Relaxed structures from a DFT study of Cu substituting for Si at the Σ9 (221)[1-10] symmetric tilt grain boundary in fluorite CoSi2

They can include metastable forms and reference structures, such as a clean host or a free molecule. Learned potentials proposed many of the starting structures, and made any amorphous part.

A slab (Co84CuSi167), relaxed in r2SCAN with the first 42 atoms held:
252
Lattice="11.276 0 0 0 11.276 0 0 0 37.57" pbc="T T F"
Si 0.838 6.887 16.794
Si 4.597 6.887 16.794
Si 8.356 6.887 16.794
Si 2.748 1.218 16.913
Si 6.507 1.218 16.913
Si 10.266 1.218 16.913
Co 0.875 2.453 17.428
Co 4.633 2.453 17.428
Co 8.392 2.453 17.428
Si 2.754 3.601 17.701
Si 6.513 3.601 17.701
Si 10.271 3.601 17.701
Si 0.875 9.292 17.97
Si 4.634 9.292 17.97
Si 8.392 9.292 17.97
Co 2.731 10.625 18.199
Co 6.49 10.625 18.199
Co 10.249 10.625 18.199
Si 0.838 0.519 18.541
Si 4.596 0.519 18.541
Si 8.355 0.519 18.541
Si 1.045 6.157 19.025
Si 4.804 6.157 19.025
Si 8.562 6.157 19.025
Co 2.91 4.987 19.367
Co 6.669 4.987 19.367
Co 10.427 4.987 19.367
Si 1.008 3.654 19.596
Si 4.766 3.654 19.596
Si 8.525 3.654 19.596
Si 2.888 9.239 19.865
Si 6.646 9.239 19.865
Si 10.405 9.239 19.865
Co 1.008 8.091 20.138
Co 4.767 8.091 20.138
Co 8.525 8.091 20.138
Si 2.893 6.856 20.653
Si 6.652 6.856 20.653
Si 10.41 6.856 20.653
Si 1.044 1.249 20.772
Si 4.803 1.249 20.772
Si 8.562 1.249 20.772
Si 2.747 5.025 6.491
Si 6.506 5.025 6.491
Si 10.265 5.025 6.492
Co 0.867 6.329 6.804
Co 4.626 6.329 6.804
Co 8.385 6.329 6.803
Si 2.747 7.516 7.316
Si 6.506 7.516 7.316
Si 10.264 7.516 7.316
Si 0.867 1.933 7.374
Si 4.626 1.933 7.374
Si 8.384 1.933 7.374
Co 2.746 3.151 7.701
Co 6.504 3.151 7.702
Co 10.263 3.151 7.702
Si 0.867 4.426 8.098
Si 4.625 4.426 8.098
Si 8.384 4.427 8.098
Si 2.746 10.046 8.156
Si 6.505 10.046 8.156
Si 10.263 10.046 8.156
Co 0.866 11.249 8.527
Co 4.625 11.249 8.527
Co 8.383 11.249 8.527
Si 2.745 1.252 8.993
Si 6.504 1.251 8.993
Si 10.263 1.251 8.993
Si 0.868 6.909 9.007
Si 4.627 6.909 9.007
Si 8.386 6.909 9.007
Co 2.748 8.149 9.488
Co 6.506 8.149 9.487
Co 10.265 8.149 9.488
Si 2.745 3.778 9.894
Si 6.504 3.779 9.895
Si 10.263 3.778 9.895
Si 0.867 9.399 9.897
Si 4.625 9.399 9.897
Si 8.384 9.399 9.898
Co 0.865 5.032 10.329
Co 4.624 5.032 10.329
Co 8.383 5.032 10.329
Si 0.864 0.621 10.741
Si 4.622 0.621 10.741
Si 8.381 0.621 10.741
Si 2.743 6.265 10.803
Si 6.502 6.265 10.803
Si 10.261 6.265 10.803
Co 2.742 1.881 11.198
Co 6.5 1.881 11.198
Co 10.259 1.881 11.198
Si 0.861 3.138 11.653
Si 4.62 3.138 11.653
Si 8.379 3.138 11.652
Si 2.74 8.77 11.698
Si 6.499 8.771 11.698
Si 10.258 8.771 11.698
Co 0.862 10.029 12.105
Co 4.62 10.029 12.105
Co 8.379 10.029 12.105
Si 2.741 0.002 12.517
Si 6.499 0.002 12.517
Si 10.258 0.002 12.517
Si 0.86 5.642 12.554
Si 4.619 5.642 12.554
Si 8.377 5.642 12.553
Co 2.739 6.887 13.026
Co 6.497 6.887 13.026
Co 10.255 6.887 13.026
Si 2.738 2.52 13.41
Si 6.496 2.52 13.411
Si 10.255 2.52 13.41
Si 0.857 8.155 13.439
Si 4.616 8.156 13.439
Si 8.374 8.156 13.44
Co 0.857 3.773 13.887
Co 4.615 3.773 13.887
Co 8.374 3.772 13.886
Si 0.859 10.638 14.316
Si 4.617 10.638 14.316
Si 8.376 10.638 14.316
Si 2.734 5.018 14.366
Si 6.493 5.018 14.365
Si 10.251 5.018 14.365
Co 2.738 0.627 14.717
Co 6.497 0.627 14.717
Co 10.255 0.627 14.717
Si 0.858 1.861 15.166
Si 4.617 1.861 15.166
Si 8.375 1.861 15.167
Si 2.726 7.503 15.215
Si 6.485 7.504 15.214
Si 10.244 7.504 15.214
Co 0.851 8.763 15.685
Co 4.61 8.763 15.686
Co 8.369 8.763 15.687
Si 2.732 10.016 16.049
Si 6.491 10.016 16.049
Si 10.25 10.016 16.049
Si 0.854 4.34 16.061
Si 4.613 4.34 16.061
Si 8.372 4.34 16.06
Co 2.722 5.63 16.671
Co 6.481 5.63 16.668
Co 10.239 5.63 16.669
Co 2.922 11.27 20.895
Co 6.676 11.264 20.908
Co 10.442 11.264 20.908
Si 2.91 4.395 21.525
Si 6.669 4.379 21.516
Si 10.426 4.379 21.516
Si 1.037 9.971 21.518
Si 4.784 9.971 21.518
Si 8.549 9.982 21.502
Co 1.033 3.13 21.871
Co 4.792 3.13 21.871
Co 8.55 3.125 21.878
Si 2.918 1.871 22.338
Si 6.676 1.868 22.349
Si 10.436 1.868 22.349
Si 1.032 7.5 22.399
Si 4.78 7.5 22.399
Si 8.544 7.502 22.396
Co 6.664 6.268 22.846
Co 10.424 6.268 22.845
Co 2.907 6.281 22.884
Si 1.028 5.002 23.24
Si 4.788 5.002 23.242
Si 8.546 5 23.246
Si 2.913 10.649 23.193
Si 6.658 10.651 23.207
Si 10.444 10.651 23.207
Co 1.056 9.391 23.702
Co 4.771 9.392 23.702
Co 8.552 9.418 23.669
Si 1.037 2.514 24.111
Si 4.793 2.514 24.111
Si 8.554 2.52 24.123
Si 6.672 8.167 24.14
Si 10.43 8.167 24.14
Si 2.914 8.125 24.267
Co 2.915 1.248 24.519
Co 6.672 1.256 24.538
Co 10.434 1.256 24.538
Si 1.037 0.01 24.999
Si 4.795 0.011 24.999
Si 8.553 0.014 24.997
Si 6.676 5.638 25.044
Si 10.428 5.638 25.044
Si 2.915 5.656 25.087
Co 1.033 4.383 25.439
Co 4.799 4.383 25.44
Co 8.554 4.386 25.46
Si 2.918 3.13 25.847
Si 6.675 3.133 25.876
Si 10.435 3.132 25.876
Si 1.039 8.773 25.935
Si 4.791 8.772 25.934
Si 8.554 8.809 25.905
Co 6.694 7.532 26.344
Co 10.417 7.532 26.344
Co 2.917 7.488 26.55
Si 2.917 0.63 26.739
Si 6.681 0.659 26.765
Si 10.431 0.66 26.765
Si 1.002 6.252 26.787
Si 4.834 6.252 26.786
Si 8.556 6.261 26.806
Co 1.021 10.694 27.214
Co 4.817 10.694 27.213
Co 8.557 10.71 27.225
Si 1.05 3.778 27.649
Si 4.786 3.776 27.649
Si 6.692 9.432 27.648
Si 10.423 9.431 27.649
Si 2.92 9.487 27.643
Si 8.556 3.758 27.658
Co 2.919 2.501 28.053
Co 6.662 2.542 28.119
Co 10.453 2.544 28.118
Si 6.675 6.901 28.545
Si 10.436 6.901 28.545
Si 1.051 1.27 28.555
Si 4.788 1.27 28.554
Si 8.558 1.3 28.57
Co 8.556 5.621 29.019
Co 1.088 5.664 28.985
Co 4.747 5.663 28.985
Si 6.628 4.489 29.321
Si 10.486 4.49 29.324
Si 2.918 4.331 29.37
Si 1.032 10.039 29.422
Si 4.804 10.039 29.421
Si 8.556 10.094 29.445
Co 2.917 8.714 29.761
Co 6.705 8.8 29.844
Co 10.407 8.8 29.846
Si 2.919 1.875 30.235
Si 0.961 7.615 30.183
Si 4.875 7.616 30.179
Si 8.557 7.575 30.168
Si 6.653 1.825 30.255
Si 10.461 1.828 30.255
Cu 2.918 6.382 30.423
Co 1.071 0.635 30.749
Co 4.766 0.634 30.748
Co 8.557 0.687 30.771
Si 2.918 10.568 30.984
Si 6.668 10.655 31.06
Si 10.447 10.656 31.06

A slab (Co84CuSi167), relaxed in r2SCAN with the first 42 atoms held:
252
Lattice="11.276 0 0 0 11.276 0 0 0 37.57" pbc="T T F"
Si 0.838 6.887 16.794
Si 4.597 6.887 16.794
Si 8.356 6.887 16.794
Si 2.748 1.218 16.913
Si 6.507 1.218 16.913
Si 10.266 1.218 16.913
Co 0.875 2.453 17.428
Co 4.633 2.453 17.428
Co 8.392 2.453 17.428
Si 2.754 3.601 17.701
Si 6.513 3.601 17.701
Si 10.271 3.601 17.701
Si 0.875 9.292 17.97
Si 4.634 9.292 17.97
Si 8.392 9.292 17.97
Co 2.731 10.625 18.199
Co 6.49 10.625 18.199
Co 10.249 10.625 18.199
Si 0.838 0.519 18.541
Si 4.596 0.519 18.541
Si 8.355 0.519 18.541
Si 1.045 6.157 19.025
Si 4.804 6.157 19.025
Si 8.562 6.157 19.025
Co 2.91 4.987 19.367
Co 6.669 4.987 19.367
Co 10.427 4.987 19.367
Si 1.008 3.654 19.596
Si 4.766 3.654 19.596
Si 8.525 3.654 19.596
Si 2.888 9.239 19.865
Si 6.646 9.239 19.865
Si 10.405 9.239 19.865
Co 1.008 8.091 20.138
Co 4.767 8.091 20.138
Co 8.525 8.091 20.138
Si 2.893 6.856 20.653
Si 6.652 6.856 20.653
Si 10.41 6.856 20.653
Si 1.044 1.249 20.772
Si 4.803 1.249 20.772
Si 8.562 1.249 20.772
Si 2.747 5.022 6.491
Si 6.506 5.022 6.491
Si 10.265 5.022 6.491
Co 0.867 6.325 6.803
Co 4.626 6.326 6.803
Co 8.385 6.326 6.803
Si 2.747 7.513 7.315
Si 6.506 7.513 7.316
Si 10.264 7.513 7.316
Si 0.867 1.93 7.374
Si 4.626 1.93 7.374
Si 8.384 1.93 7.374
Co 2.746 3.147 7.701
Co 6.504 3.147 7.701
Co 10.263 3.147 7.701
Si 0.866 4.423 8.098
Si 4.625 4.423 8.098
Si 8.384 4.423 8.098
Si 2.746 10.043 8.155
Si 6.504 10.043 8.155
Si 10.263 10.043 8.155
Co 0.866 11.246 8.526
Co 4.625 11.246 8.526
Co 8.383 11.246 8.526
Si 2.745 1.248 8.993
Si 6.504 1.248 8.993
Si 10.263 1.248 8.993
Si 0.868 6.906 9.006
Si 4.627 6.906 9.006
Si 8.386 6.906 9.006
Co 2.747 8.145 9.487
Co 6.506 8.145 9.487
Co 10.265 8.145 9.487
Si 2.745 3.776 9.894
Si 6.504 3.776 9.894
Si 10.262 3.776 9.894
Si 0.867 9.396 9.897
Si 4.625 9.396 9.897
Si 8.384 9.396 9.897
Co 0.865 5.029 10.329
Co 4.624 5.029 10.329
Co 8.383 5.029 10.329
Si 0.863 0.618 10.74
Si 4.622 0.618 10.74
Si 8.381 0.618 10.74
Si 2.743 6.262 10.802
Si 6.502 6.262 10.802
Si 10.261 6.262 10.802
Co 2.742 1.878 11.198
Co 6.5 1.878 11.198
Co 10.259 1.878 11.198
Si 0.861 3.135 11.652
Si 4.62 3.135 11.651
Si 8.378 3.135 11.651
Si 2.74 8.768 11.697
Si 6.499 8.768 11.697
Si 10.258 8.768 11.697
Co 0.862 10.027 12.105
Co 4.62 10.027 12.105
Co 8.379 10.027 12.105
Si 2.741 0 12.517
Si 6.499 0 12.517
Si 10.258 0 12.517
Si 0.86 5.64 12.553
Si 4.619 5.64 12.553
Si 8.377 5.64 12.553
Co 2.738 6.885 13.025
Co 6.497 6.885 13.025
Co 10.256 6.885 13.025
Si 2.738 2.518 13.41
Si 6.497 2.518 13.409
Si 10.255 2.518 13.41
Si 0.857 8.154 13.439
Si 4.616 8.154 13.439
Si 8.374 8.154 13.439
Co 0.857 3.771 13.885
Co 4.615 3.771 13.885
Co 8.374 3.771 13.885
Si 0.859 10.637 14.316
Si 4.618 10.637 14.316
Si 8.376 10.637 14.316
Si 2.734 5.016 14.364
Si 6.493 5.016 14.365
Si 10.251 5.016 14.364
Co 2.738 0.626 14.717
Co 6.497 0.626 14.717
Co 10.255 0.626 14.717
Si 0.858 1.86 15.167
Si 4.617 1.86 15.167
Si 8.375 1.86 15.167
Si 2.727 7.503 15.214
Si 6.485 7.503 15.214
Si 10.244 7.503 15.214
Co 0.852 8.762 15.686
Co 4.61 8.762 15.686
Co 8.369 8.762 15.686
Si 2.732 10.015 16.049
Si 6.491 10.015 16.049
Si 10.25 10.015 16.049
Si 0.855 4.339 16.059
Si 4.613 4.339 16.059
Si 8.372 4.339 16.059
Co 2.722 5.629 16.665
Co 6.481 5.628 16.666
Co 10.239 5.628 16.666
Co 2.921 11.268 20.903
Co 6.681 11.267 20.896
Co 10.439 11.267 20.897
Si 2.91 4.377 21.52
Si 6.667 4.378 21.517
Si 10.429 4.378 21.517
Si 1.033 9.976 21.506
Si 4.79 9.977 21.506
Si 8.549 9.976 21.507
Co 1.033 3.125 21.881
Co 4.792 3.125 21.881
Co 8.551 3.126 21.876
Si 6.677 1.866 22.348
Si 10.436 1.866 22.348
Si 2.918 1.866 22.36
Si 1.03 7.498 22.399
Si 4.785 7.498 22.399
Si 8.545 7.497 22.399
Co 2.908 6.262 22.85
Co 6.665 6.265 22.848
Co 10.428 6.265 22.849
Si 8.548 5.003 23.243
Si 2.915 10.66 23.206
Si 6.674 10.653 23.199
Si 10.433 10.653 23.199
Si 1.032 4.997 23.261
Si 4.788 4.997 23.261
Co 1.038 9.409 23.68
Co 4.794 9.409 23.68
Co 8.554 9.407 23.682
Si 1.042 2.521 24.128
Si 4.793 2.521 24.129
Si 8.556 2.521 24.121
Si 2.916 8.152 24.157
Si 6.673 8.155 24.157
Si 10.434 8.155 24.158
Co 6.678 1.249 24.532
Co 10.435 1.249 24.533
Co 2.918 1.257 24.555
Si 1.038 0.008 25
Si 4.798 0.008 25.002
Si 8.556 0.005 25.006
Si 6.667 5.641 25.048
Si 10.445 5.64 25.049
Si 2.918 5.639 25.054
Co 8.557 4.402 25.45
Co 1.05 4.384 25.477
Co 4.788 4.385 25.477
Si 6.681 3.139 25.846
Si 10.434 3.139 25.846
Si 2.92 3.118 25.928
Si 1.042 8.767 25.908
Si 4.797 8.768 25.909
Si 8.558 8.771 25.913
Co 2.921 7.514 26.375
Co 6.676 7.517 26.373
Co 10.443 7.516 26.374
Si 2.922 0.625 26.776
Si 6.682 0.63 26.759
Si 10.439 0.63 26.76
Si 1.046 6.257 26.832
Si 4.799 6.257 26.831
Si 8.559 6.262 26.827
Co 1.04 10.663 27.217
Co 4.808 10.664 27.219
Co 8.562 10.668 27.235
Si 1.043 3.769 27.686
Si 4.806 3.769 27.686
Si 8.563 3.791 27.663
Si 2.925 9.421 27.657
Si 6.686 9.416 27.669
Si 10.44 9.415 27.67
Co 6.7 2.526 28.037
Co 10.428 2.526 28.038
Co 2.925 2.489 28.138
Si 1.016 1.279 28.531
Si 4.838 1.28 28.532
Si 8.564 1.282 28.542
Si 2.924 6.903 28.593
Si 6.688 6.893 28.583
Si 10.437 6.893 28.584
Co 8.562 5.622 29.046
Co 1.046 5.628 29.053
Co 4.803 5.629 29.053
Si 2.926 4.4 29.407
Si 6.683 4.397 29.415
Si 10.442 4.397 29.416
Si 1.036 10.067 29.446
Si 4.814 10.067 29.447
Si 8.563 10.074 29.455
Co 2.924 8.843 29.859
Co 6.687 8.802 29.868
Co 10.439 8.802 29.869
Si 6.709 1.922 30.238
Si 10.42 1.919 30.238
Si 1.056 7.591 30.192
Si 4.795 7.592 30.191
Si 8.563 7.572 30.204
Cu 2.925 2.051 30.427
Co 0.994 0.68 30.706
Co 4.859 0.683 30.707
Co 8.564 0.709 30.743
Si 6.684 10.712 31.044
Si 10.443 10.712 31.045
Si 2.927 10.8 31.016

A slab (Co84CuSi167), relaxed in r2SCAN with the first 42 atoms held:
252
Lattice="11.276 0 0 0 11.276 0 0 0 37.57" pbc="T T F"
Si 0.838 6.887 16.794
Si 4.597 6.887 16.794
Si 8.356 6.887 16.794
Si 2.748 1.218 16.913
Si 6.507 1.218 16.913
Si 10.266 1.218 16.913
Co 0.875 2.453 17.428
Co 4.633 2.453 17.428
Co 8.392 2.453 17.428
Si 2.754 3.601 17.701
Si 6.513 3.601 17.701
Si 10.271 3.601 17.701
Si 0.875 9.292 17.97
Si 4.634 9.292 17.97
Si 8.392 9.292 17.97
Co 2.731 10.625 18.199
Co 6.49 10.625 18.199
Co 10.249 10.625 18.199
Si 0.838 0.519 18.541
Si 4.596 0.519 18.541
Si 8.355 0.519 18.541
Si 1.045 6.157 19.025
Si 4.804 6.157 19.025
Si 8.562 6.157 19.025
Co 2.91 4.987 19.367
Co 6.669 4.987 19.367
Co 10.427 4.987 19.367
Si 1.008 3.654 19.596
Si 4.766 3.654 19.596
Si 8.525 3.654 19.596
Si 2.888 9.239 19.865
Si 6.646 9.239 19.865
Si 10.405 9.239 19.865
Co 1.008 8.091 20.138
Co 4.767 8.091 20.138
Co 8.525 8.091 20.138
Si 2.893 6.856 20.653
Si 6.652 6.856 20.653
Si 10.41 6.856 20.653
Si 1.044 1.249 20.772
Si 4.803 1.249 20.772
Si 8.562 1.249 20.772
Si 2.748 5.024 6.491
Si 6.506 5.024 6.491
Si 10.265 5.024 6.491
Co 0.868 6.328 6.803
Co 4.626 6.328 6.803
Co 8.385 6.328 6.803
Si 2.747 7.515 7.316
Si 6.506 7.515 7.316
Si 10.265 7.516 7.316
Si 0.868 1.932 7.374
Si 4.626 1.932 7.374
Si 8.385 1.932 7.374
Co 10.263 3.15 7.702
Co 2.746 3.15 7.702
Co 6.505 3.15 7.702
Si 0.867 4.426 8.098
Si 4.625 4.426 8.098
Si 8.384 4.426 8.098
Si 2.746 10.045 8.156
Si 6.505 10.045 8.156
Si 10.263 10.045 8.156
Co 0.866 11.248 8.527
Co 4.625 11.248 8.527
Co 8.383 11.248 8.527
Si 2.746 1.251 8.993
Si 6.505 1.25 8.993
Si 10.263 1.25 8.993
Si 0.869 6.909 9.007
Si 4.627 6.909 9.007
Si 8.386 6.908 9.007
Co 2.748 8.148 9.487
Co 6.506 8.148 9.487
Co 10.265 8.148 9.488
Si 2.745 3.778 9.895
Si 6.504 3.778 9.894
Si 10.263 3.778 9.894
Si 0.867 9.398 9.897
Si 4.626 9.398 9.897
Si 8.384 9.398 9.897
Co 0.866 5.031 10.329
Co 4.624 5.031 10.329
Co 8.383 5.031 10.329
Si 0.864 0.62 10.741
Si 4.622 0.62 10.741
Si 8.381 0.62 10.741
Si 2.744 6.264 10.802
Si 6.502 6.264 10.802
Si 10.261 6.264 10.802
Co 2.742 1.88 11.198
Co 6.5 1.88 11.198
Co 10.259 1.88 11.198
Si 0.861 3.137 11.652
Si 4.62 3.137 11.652
Si 8.379 3.137 11.652
Si 2.741 8.77 11.698
Si 6.499 8.77 11.698
Si 10.258 8.77 11.698
Co 0.862 10.028 12.105
Co 4.62 10.028 12.105
Co 8.379 10.028 12.105
Si 2.741 0.001 12.517
Si 6.499 0.001 12.517
Si 10.258 0.001 12.517
Si 0.86 5.641 12.553
Si 4.619 5.641 12.553
Si 8.377 5.641 12.553
Co 2.739 6.886 13.025
Co 6.497 6.886 13.026
Co 10.256 6.886 13.026
Si 2.738 2.519 13.41
Si 6.497 2.519 13.41
Si 10.255 2.519 13.41
Si 0.857 8.155 13.439
Si 4.616 8.155 13.439
Si 8.374 8.155 13.439
Co 0.856 3.772 13.886
Co 4.615 3.772 13.885
Co 8.374 3.772 13.886
Si 0.859 10.637 14.316
Si 4.618 10.638 14.316
Si 8.376 10.637 14.316
Si 2.734 5.017 14.365
Si 6.493 5.017 14.365
Si 10.251 5.017 14.365
Co 2.738 0.627 14.717
Co 6.497 0.627 14.717
Co 10.255 0.627 14.717
Si 0.858 1.861 15.167
Si 4.617 1.861 15.167
Si 8.375 1.861 15.167
Si 2.726 7.503 15.214
Si 6.485 7.503 15.214
Si 10.244 7.503 15.214
Co 0.851 8.763 15.686
Co 4.61 8.763 15.686
Co 8.369 8.763 15.686
Si 2.732 10.015 16.049
Si 6.491 10.016 16.049
Si 10.25 10.016 16.049
Si 0.855 4.339 16.059
Si 4.613 4.339 16.059
Si 8.372 4.34 16.06
Co 2.722 5.629 16.666
Co 6.48 5.629 16.667
Co 10.24 5.629 16.668
Co 2.92 11.266 20.909
Co 6.681 11.266 20.901
Co 10.438 11.265 20.898
Si 2.908 4.374 21.514
Si 6.668 4.374 21.515
Si 10.429 4.376 21.517
Si 1.031 9.977 21.509
Si 4.79 9.978 21.506
Si 8.548 9.975 21.509
Co 1.034 3.123 21.883
Co 4.79 3.121 21.878
Co 8.551 3.124 21.881
Si 2.918 1.861 22.368
Si 6.677 1.862 22.354
Si 10.435 1.862 22.351
Si 1.024 7.499 22.397
Si 4.787 7.496 22.393
Si 8.545 7.494 22.399
Co 2.905 6.266 22.842
Co 6.666 6.262 22.846
Co 10.425 6.262 22.851
Si 4.786 4.999 23.234
Si 6.673 10.65 23.202
Si 10.428 10.647 23.199
Si 2.913 10.661 23.214
Si 1.03 4.996 23.254
Si 8.546 4.996 23.251
Co 1.032 9.411 23.686
Co 4.794 9.406 23.677
Co 8.552 9.401 23.684
Si 1.034 2.507 24.125
Si 4.796 2.511 24.121
Si 8.554 2.508 24.124
Si 2.912 8.16 24.143
Si 6.672 8.15 24.158
Si 10.431 8.151 24.162
Co 6.674 1.243 24.543
Co 10.434 1.237 24.536
Co 2.916 1.257 24.579
Si 1.038 0.003 25.022
Si 4.793 0.001 25.006
Si 2.907 5.632 25.034
Si 6.678 5.63 25.039
Si 10.431 5.627 25.047
Si 8.555 11.271 25.01
Co 4.791 4.391 25.435
Co 1.04 4.373 25.464
Co 8.552 4.382 25.465
Si 2.917 3.135 25.905
Si 6.674 3.125 25.871
Si 10.435 3.121 25.863
Si 1.036 8.784 25.923
Si 4.797 8.759 25.905
Si 8.555 8.751 25.915
Co 2.912 7.513 26.346
Co 6.67 7.493 26.373
Co 10.449 7.499 26.379
Si 6.68 0.61 26.762
Si 10.431 0.604 26.758
Si 2.913 0.691 26.825
Si 1.049 6.244 26.811
Si 8.562 6.249 26.824
Si 4.785 6.252 26.816
Co 4.782 10.646 27.217
Co 8.552 10.643 27.234
Co 1.057 10.684 27.253
Si 4.824 3.763 27.599
Si 1.011 3.729 27.671
Si 8.553 3.748 27.673
Si 2.915 9.397 27.661
Si 6.668 9.395 27.659
Si 10.449 9.403 27.665
Co 10.407 2.476 28.048
Co 6.677 2.493 28.081
Co 2.948 2.621 28.193
Si 4.811 1.223 28.476
Si 8.556 1.242 28.563
Si 1.037 1.297 28.572
Si 6.642 6.847 28.578
Si 10.48 6.827 28.582
Si 2.927 6.9 28.558
Co 1.093 5.584 29.002
Co 4.75 5.571 29.025
Co 8.568 5.603 29.035
Si 6.716 4.438 29.449
Si 10.444 4.375 29.407
Si 8.561 10.041 29.466
Si 1.025 10.061 29.475
Si 4.795 10.07 29.466
Co 10.437 8.745 29.847
Co 2.919 8.814 29.857
Co 6.663 8.774 29.85
Cu 4.747 3.218 30.03
Si 4.794 7.562 30.15
Si 10.425 1.915 30.248
Si 1.048 7.572 30.152
Si 8.544 7.563 30.16
Si 2.829 1.842 30.324
Si 6.756 1.871 30.302
Co 4.81 0.75 30.691
Co 0.981 0.674 30.774
Co 8.588 0.669 30.773
Si 6.676 10.675 31.036
Si 10.418 10.608 31.07
Si 2.923 10.712 31.05
